Simulation summary

SrCaMgPSb (Cmc2_1, No. 36); HSE06 hybrid DFT; θ_D^el 300.6 K
Zn-La-Y-Al compound ZnLaYAl (F-43m, No. 216); DFT (PBEsol); θ_D^el 283.4 K